formula & symmetry & functional & vibrational free energy at 50 K [meV/atom] & vibrational free energy at 100 K [meV/atom] & vibrational free energy at 200 K [meV/atom] & vibrational free energy at 298 K [meV/atom] & vibrational free energy at 600 K [meV/atom] & vibrational free energy at 1000 K [meV/atom] \\
\hline
hexagonal Cs$_2$TiGe$_3$O$_9$ & P6$_3$/m & DFT (r2SCAN) & 66 & 63 & 50 & 30 & -68 & -253 \\
Sr3TbRhO6 & R-3c & DFT (r2SCAN) & 53 & 51 & 40 & 20 & -80 & -269 \\
cubic strontium nitride fluoride (Sr$_2$NF) & Fd$\bar{3}$m & DFT (r2SCAN) & 36 & 33 & 16 & -12 & -137 & -363 \\
monoclinic Rb$_2$NaCo(CN)$_6$ & P2$_1$/c & DFT (r2SCAN) & 93 & 90 & 75 & 53 & -51 & -239 \\
tetragonal Cd$_4$OF$_6$ & P4$_2$/nmc & DFT (r2SCAN) & 42 & 39 & 25 & 0.0 & -116 & -327 \\
orthorhombic (NH$_4$)$_2$C$_2$O$_4$·H$_2$O & P2$_1$2$_1$2 & r2SCAN+rVV10 & 223 & 222 & 216 & 207 & 158 & 57 \\
monoclinic Ba$_5$SnTe$_6$ & C2/m & r2SCAN+rVV10 & 13 & 3 & -32 & -80 & -269 & -581 \\
tetragonal CaMg$_2$MnSe$_4$ & I4/mmm & DFT (r2SCAN) & 27 & 22 & 1 & -31 & -174 & -423 \\
rhombohedral PdIrF$_6$ & R$\bar{3}$ & DFT (r2SCAN) & 52 & 49 & 36 & 14 & -92 & -290 \\
orthorhombic LaY$_2$TaO$_7$ & Cmcm & DFT (r2SCAN) & 60 & 58 & 48 & 30 & -63 & -242 \\
orthorhombic CuZnRhO$_4$ & Imma & DFT (r2SCAN) & 67 & 66 & 58 & 43 & -38 & -202 \\
HgSO4 & Pmn21 & DFT (r2SCAN) & 82 & 79 & 65 & 44 & -52 & -231 \\
La2Fe2S5 & Cmc21 & DFT (r2SCAN) & 33 & 30 & 12 & -17 & -147 & -379 \\
tetragonal Zr$_3$Al$_2$ & P4$_2$/mnm & DFT (r2SCAN) & 36 & 32 & 16 & -11 & -136 & -361 \\
RbScS2 & R-3m & DFT (r2SCAN) & 34 & 30 & 13 & -16 & -145 & -375 \\
orthorhombic NaTbGeO$_4$ & Pnma & DFT (r2SCAN) & 64 & 62 & 51 & 33 & -60 & -238 \\